DFT results

GaAl2P3 in #21, V_Al^{0} (site 3 of 3), 24-atom supercell, referenced to the pure elements / SCAN (remark: doubtful: it includes the strain energy of another functional's geometry) / defect formation energy 5.3 eV
Cd2AsCl in #160 / DFT-PBEsol / lattice constant a 4.403 Å / lattice constant c 20.42 Å / density 4.871 g/cm³ / mean distance to the nearest neighbour 2.594 Å / shortest distance between two atoms 2.530 Å
Sn2Ge2H, two-dimensional (2D) nanosheet / DFT-PBEsol / work function 4.5 eV
SnGeO4, (001)-oriented film, film thickness ca. 8 Å, Miller indices {101} in the underlying tetragonal lattice, S substitution at the outermost O positions / DFT-PBEsol / ionization energy 6.2 eV
3C-silicon carbide in #216 / HSE06@PBE / calculated band gap 2.3 eV; vs measured: band gap = 2.4 eV (3C, indirect)
WRuO4 in #113, P_O (next to 2 Ru and 1 W), site fraction 1/16 / DFT-PBEsol / lattice constant a 4.837 Å / lattice constant c 5.725 Å / mean distance from the doped site to its 3 nearest neighbours 2.128 Å / change in volume per atom 4.309 %
AlBN2 in #6, S_N (4-fold site), site fraction 1/16 / MS2 / calculated widest gap near the Fermi level 1.726 eV / calculated gap between filled and empty levels 0.000 eV
BiSbI6 in #146, two-dimensional (2D) nanosheet, thickness of 3 layers / HSE06@PBE / electron affinity 3.7 eV
TiNb3C2N2 in #187, (11-20) facet, 6.1 Å thick / DFT-r2SCAN / surface energy 2.9 J/m2
GaAl2As2P in #156, (11-20) facet, 5.9 Å thick / DFT-PBEsol / surface energy 0.9 J/m2
α-gallium oxide in #167, (0001) facet, 4.5 Å thick / HSE06@PBE / electron affinity 3.4 eV; vs measured: Ga2O3 (C2/m): electron affinity = 4 eV
Na2Au in I4/mcm, (101) surface, 4.3 Å film / vdW-DF-cx / density of states within about 0.2 eV of the Fermi level 0.341 states/eV per atom
antimony selenide, two-dimensional (2D) nanosheet / MACE-MPA-0 (machine-learned potential) / energy of formation -0.2 eV/atom
Cd8Zn4SeS7Te4 in #1 / DFT-r2SCAN / volume 27 Å³/atom
InGaPSb in #156, (11-20) facet, 8.4 Å thick / DFT-PBEsol / calculated band gap 1.1 eV
layered Li2MnO3 in C2/m, neutral Li vacancy (site 1 of 3), 36-atom cell / DFT-r2SCAN (remark: doubtful) / net spin moment of the cell 0.003 μB / largest spin moment on one atom 2.676 μB
Cd2SSe in P3m1, Ag substituting for Cd (site 2 of 6), 16.7% Ag / DFT-r2SCAN / lattice constant a 4.201 Å / lattice constant c 20.94 Å / mean distance from the doped site to its 4 nearest neighbours 2.596 Å / change in volume per atom -1.784 %
tantalum carbide, (001)-oriented film, approx. thickness 11 Å, V instead of the outermost Ta / DFT-PBEsol / work function 4.4 eV
YAuGe in #36 / r²SCAN+SOC (remark: doubtful) / density of states within about 0.4 eV of the Fermi level 0.160 states/eV per atom
Bi3SbTe6 in #6, two-dimensional (2D) nanosheet, layer number N = 1 / DFT (LDA) / calculated smallest direct gap 1.073 eV
Sb4AsTe4Br in #8, two-dimensional (2D) nanosheet, thickness of 2 layers / DFT-HSE06 / calculated band gap 0.5 eV
MgGeSi2O6 in R3 / HSE06@PBE / calculated band gap 4.2 eV
Ba3Al2Si2 in #71, (100) facet, 10.6 Å thick / MACE-MPA-0 (machine-learned potential) / surface energy 0.7 J/m2
SnGeSe4 in #82, V_Sn^{0}, 30-atom supercell at +0.8% (001) epitaxial strain / DFT-HSE06 / calculated widest gap near the Fermi level 1.558 eV / calculated gap between filled and empty levels 1.558 eV